formula; space group; system; theory; remark; result
C; Fd-3m; Zn on C's site, charge -1, spin 1/2, about C3v symmetry, nucleus: C with 3 C at 1.49 to 1.51 Å and 1 Zn at 1.78 Å, 2.93 Å from the atom with the most spin, mean of 3 alike; r2SCAN on HSE06 geometries; in a test radical the isotropic part was over 25% off the all-electron value; "isotropic ¹³C hyperfine coupling a 6.35 MHz; axial ¹³C hyperfine coupling b (A∥ = a + 2b) 6.52 MHz"
4H-SiC; P63mc; B on Si's site next to C on Si's site, 4H polytype, charge 0, spin 1/2, on the quasi-cubic site of Si and the quasi-cubic site of Si, about C1 symmetry, nucleus: C with 1 C at 1.57 Å and 2 Si at 1.90 to 1.92 Å, with the most spin; PBEsol on HSE06 geometries; -; "isotropic ¹³C hyperfine coupling a 66.4 MHz; axial ¹³C hyperfine coupling b (A∥ = a + 2b) 51.8 MHz; net spin on the atom (in its Voronoi cell) 0.567 electrons"
h-boron nitride; -; C–Mg defect pair (CB–MgB), at the measured lattice, charge +1, spin 1/2, about C1 symmetry, nucleus: C with 3 N at 1.31 to 1.40 Å, part of the defect, 4.02 Å from the atom with the most spin; PBEsol on HSE06 geometries; -; "isotropic ¹³C hyperfine coupling a -0.23 MHz; axial ¹³C hyperfine coupling b (A∥ = a + 2b) -0.42 MHz; net spin on the atom (in its Voronoi cell) 0.000 electrons"
germanium; -; C–H defect pair (C(Ge)–H(i)), at the measured lattice, charge 0, spin 1/2, about C3v symmetry, nucleus: C with 1 H at 1.11 Å and 3 Ge at 2.05 to 2.06 Å, part of the defect, 3.28 Å from the atom with the most spin; DD-PBE0 on HSE06 geometries; -; "isotropic ¹³C hyperfine coupling a 82.4 MHz; axial ¹³C hyperfine coupling b (A∥ = a + 2b) 6.30 MHz; net spin on the atom (in its Voronoi cell) 0.060 electrons"